DFT results

Formula  Symmetry  System  Theory  Remark  α$_c$ at room temperature [10⁻⁶/K]  lab value
tellurium  P3$_1$21  -  DFT (PBEsol)  doubtful: two programs disagree under PBEsol  3.920  linear thermal expansion coefficient = -1.6 10⁻⁶/K (trigonal, single crystal, along c, 293 to 373 K)
delafossite silver aluminium oxide  R$\bar{3}$m  P = 3 GPa  DFT (PBEsol)  doubtful: the k-mesh, or the interpolation on it, may be too coarse  2.785  -
wurtzite magnesium telluride  -  -  r2SCAN meta-GGA  doubtful: two programs disagree under PBEsol  3.612  -